formula & symmetry & case & method & result \\
\hline
BaZnGe & P63/mmc & - & HSE06 & E_f -0.5 eV/atom \\
SrCu2SiS4 & I-42m, No. 121 & - & PBEsol & elastic constant C33 56.02 GPa; elastic constant C44 25.98 GPa; ν (Hill average) 0.351; longitudinal sound velocity v_l (polycrystalline) 4.857 km s⁻¹; polycrystalline shear wave velocity 2.325 km s⁻¹; Debye temperature from elastic wave velocities 290.8 K \\
C2BiO3 & C2/m, No. 12 & -0.8% biaxial strain in the (100) plane & rVV10 & lowest q = 0 optical phonon frequency ν_opt (minus sign if imaginary) 44.34 cm^-1 \\
CdAlSbTe & R3m, No. 160 & - & r2SCAN & mass per unit volume 5.037 g/cc; nearest-neighbor distance averaged over all atoms 2.700 Å; unit cell dimension a 4.465 Å; lattice constant c 22.27 Å; mean Cd-site bond distance (CN = 4) 2.820 Å \\